Simulation summary

Task: estimate the r2SCAN result for Pd$_6$Au$_3$Sb (space group P2$_1$/m, monoclinic).
Answer: mean Bader atomic volume of palladium 15.5 Å³, mean Bader atomic volume of gold 17.8 Å³ and mean Bader atomic volume of antimony 16.7 Å³

Q: What does r2SCAN give for NbBO$_4$ (space group I4$_1$/amd, tetragonal)?
A: The mean Bader atomic volume of niobium is 8.3 Å³, the mean Bader atomic volume of boron is 1.1 Å³ and the mean Bader atomic volume of oxygen is 10.9 Å³.

Task: estimate the r2SCAN result for La$_2$Ga$_3$Sn$_3$ (space group Pmmm, orthorhombic).
Answer: mean Bader atomic volume of lanthanum 22.6 Å³, mean Bader atomic volume of gallium 22.6 Å³ and mean Bader atomic volume of tin 28.8 Å³

Task: estimate the r2SCAN+U result for Cu$_3$Ni(OH)$_6$Br$_2$ (space group R$\bar{3}$m, rhombohedral).
Answer: mean Bader atomic volume of copper 10.3 Å³, mean Bader atomic volume of nickel 9.7 Å³, mean Bader atomic volume of oxygen 13.4 Å³, mean Bader atomic volume of hydrogen 2.1 Å³ and mean Bader atomic volume of bromine 31.7 Å³

Q: What does r2SCAN give for G-phase Sc$_6$Ni$_{16}$Si$_7$?
A: The mean Bader atomic volume of scandium is 10.8 Å³, the mean Bader atomic volume of nickel is 13.2 Å³ and the mean Bader atomic volume of silicon is 12.8 Å³.

Task: estimate the r2SCAN result for NbNiRuZn (space group F-43m).
Answer: mean Bader atomic volume of niobium 13.0 Å³, mean Bader atomic volume of nickel 13.1 Å³, mean Bader atomic volume of ruthenium 17.8 Å³ and mean Bader atomic volume of zinc 11.7 Å³

Task: estimate the r2SCAN result for TaNb$_2$W$_2$Mo$_4$ (space group C2/m, monoclinic).
Answer: mean Bader atomic volume of tantalum 16.1 Å³, mean Bader atomic volume of niobium 15.1 Å³, mean Bader atomic volume of tungsten 17.9 Å³ and mean Bader atomic volume of molybdenum 16.3 Å³

Q: What does r2SCAN+rVV10 give for ordered W$_{0.25}$Mo$_{0.75}$Te$_{0.5}$SeS$_{0.5}$ (space group P3m1, trigonal)?
A: The mean Bader atomic volume of tungsten is 15.8 Å³, the mean Bader atomic volume of molybdenum is 13.7 Å³, the mean Bader atomic volume of tellurium is 27.2 Å³, the mean Bader atomic volume of selenium is 24.3 Å³ and the mean Bader atomic volume of sulfur is 22.4 Å³.

Q: What does r2SCAN+rVV10 give for C$_{16}$H$_{22}$N$_{10}$O$_{10}$ (space group P$\bar{1}$, triclinic)?
A: The mean Bader atomic volume of carbon is 9.3 Å³, the mean Bader atomic volume of hydrogen is 5.8 Å³, the mean Bader atomic volume of oxygen is 15.4 Å³ and the mean Bader atomic volume of nitrogen is 7.7 Å³.

Task: estimate the r2SCAN+rVV10 result for Sr$_6$TeSe$_5$ (space group C2/m, monoclinic).
Answer: mean Bader atomic volume of strontium 19.7 Å³, mean Bader atomic volume of tellurium 49.3 Å³ and mean Bader atomic volume of selenium 42.0 Å³

Task: estimate the r2SCAN+rVV10 result for Gd2SiI2 (space group P-3m1).
Answer: mean Bader atomic volume of gadolinium 18.9 Å³, mean Bader atomic volume of silicon 34.5 Å³ and mean Bader atomic volume of iodine 46.5 Å³

Q: What does r2SCAN give for Ti4MnPd (space group P4/mmm)?
A: The mean Bader atomic volume of titanium is 13.3 Å³, the mean Bader atomic volume of manganese is 18.5 Å³ and the mean Bader atomic volume of palladium is 22.0 Å³.

Q: What does r2SCAN give for La3Co7Al2 (space group R-3m)?
A: The mean Bader atomic volume of lanthanum is 20.3 Å³, the mean Bader atomic volume of cobalt is 16.7 Å³ and the mean Bader atomic volume of aluminum is 9.2 Å³.

Task: estimate the r2SCAN result for Nb$_3$V$_2$Mo (space group Cmmm, orthorhombic).
Answer: mean Bader atomic volume of niobium 17.3 Å³, mean Bader atomic volume of vanadium 13.6 Å³ and mean Bader atomic volume of molybdenum 18.9 Å³

Task: estimate the r2SCAN result for La3B4 (space group Immm).
Answer: mean Bader atomic volume of lanthanum 28.1 Å³ and mean Bader atomic volume of boron 13.4 Å³

Q: What does r2SCAN give for KNb$_5$O$_{13}$ (space group Pbcm, orthorhombic)?
A: The mean Bader atomic volume of potassium is 20.3 Å³, the mean Bader atomic volume of niobium is 9.2 Å³ and the mean Bader atomic volume of oxygen is 14.4 Å³.